DFT results

## LiCuF2 (space group P4/mmm)
DFT (PBE) results
lowest optical phonon frequency at Γ (imaginary shown as negative): -165.9 1/cm

## WMo3S8 (space group Imm2)
PET-OMAD-S+D3(BJ) (machine-learned potential) results
lowest optical phonon frequency at Γ (imaginary shown as negative): 38.35 1/cm

## WSSe, two-dimensional crystal, +0.75% biaxial strain in its plane
Stillinger-Weber (force field) results
lowest optical phonon frequency at Γ (imaginary shown as negative): 201.1 1/cm

## TiHfCaBaO6 (space group I-4)
MACE-MPA-0 (machine-learned potential) results
lowest optical phonon frequency at Γ (imaginary shown as negative): -90.04 1/cm

## Zn2CdS3 (space group P3m1)
DFT (PBE) results
lowest optical phonon frequency at Γ (imaginary shown as negative): 47.57 1/cm
average high-frequency dielectric constant: 6.088
long-wavelength index of refraction (isotropic average): 2.467

## ilmenite TiMgO3
DFT (PBEsol) results
lowest optical phonon frequency at Γ (imaginary shown as negative): 223.7 1/cm
average high-frequency dielectric constant: 4.744
long-wavelength index of refraction (isotropic average): 2.178
linear birefringence (e-ray index minus o-ray index): -0.301
measured: refractive index 2.19 (geikielite (hexagonal), mean index)

## GaBN2 (space group P3m1)
MACE-MPA-0 (machine-learned potential) results
lowest optical phonon frequency at Γ (imaginary shown as negative): 78.80 1/cm

## YGaN2 (space group P3m1)
PET-OMAD-S (machine-learned potential) results
lowest optical phonon frequency at Γ (imaginary shown as negative): 117.3 1/cm

## cubic SrCl2, +0.75% shear strain between [110] and [001]
DFT (PBE) results
lowest optical phonon frequency at Γ (imaginary shown as negative): 125.4 1/cm
average high-frequency dielectric constant: 2.884
long-wavelength index of refraction (isotropic average): 1.698
measured: unstrained SrCl2 (Fm-3m): refractive index 1.65 (at 589 nm); unstrained SrCl2 (fluorite, Fm-3m): electronic permittivity 2.72 (low temperature)

## ZrSi5Ge5C (space group Cm)
PET-OMAD-S (machine-learned potential) results
lowest optical phonon frequency at Γ (imaginary shown as negative): 60.91 1/cm

## Ta2LiAgO6 (space group R3)
DFT (PBE) results
lowest optical phonon frequency at Γ (imaginary shown as negative): 68.33 1/cm
average high-frequency dielectric constant: 5.713
long-wavelength index of refraction (isotropic average): 2.390
linear birefringence (e-ray index minus o-ray index): -0.024

## Cs2GeSnBr2Cl4 (space group I4/mmm)
PET-MAD-S 1.6 (machine-learned potential) results
lowest optical phonon frequency at Γ (imaginary shown as negative): -107.5 1/cm